DFT results

[AK13] Al₃NP₂ [Imm2, orthorhombic]: calculated widest gap near the Fermi level = 1.470 eV, calculated gap between filled and empty levels = 1.470 eV
[PET-MAD-S 1.6 (machine-learned potential)] MoHfSb₄ [Cm, monoclinic]: formation energy = -0.2 eV per atom
[DFT-LDA] Zn₅Ag₄Pd(101) slab [P4/mmm, tetragonal], 9.1 Å thin film (remark: doubtful: it includes the strain energy of another functional's geometry): surface energy = 1.8 J/m²
[r2SCAN meta-GGA] BaLa4FeCu4O13 [P4/m]: lattice constant a = 8.590 Å, lattice constant c = 3.914 Å
[GGA-PBEsol] Al₅Ni₂Ta [I4/mmm, tetragonal]: formation energy = -0.5 eV per atom
[BEEF-vdW] CuY₈As₃Te₄ [R3̄m, rhombohedral], tellurium-site phosphorus (site 1 of 2), 1-in-8 replacement: calculated gap between filled and empty levels = 0.000 eV
[HSE06 hybrid DFT] Ca2AgZn3Sn4 [C222], Ga substituting for Sn (site 2 of 3), 1 in 12: density of states within about 0.4 eV of the Fermi level = 0.222 states/eV per atom
[GGA-PBEsol] Hf₃CP [Cmcm, orthorhombic]: density of states within about 0.4 eV of the Fermi level = 0.368 states/eV per atom
[vdW-DF3-opt1] Au8InSn2 [C2/m], (100) surface, 22.1 Å film: density of states within about 0.2 eV of the Fermi level = 0.358 states/eV per atom
[BEEF-vdW] Ni₄W [I4/m, tetragonal], tungsten-site molybdenum, 16.7% Mo doping: density of states within about 0.4 eV of the Fermi level = 1.001 states/eV per atom
[HSE06 hybrid DFT] Sn₂NiMg(100) slab [Cmmm, orthorhombic], 11.5 Å thin film: work function = 4.2 eV
[r2SCAN meta-GGA] In₂Mg₂Sr₂Ba(112̄0) slab [R3̄m, rhombohedral], 7.8 Å thin film: surface energy = 0.6 J/m²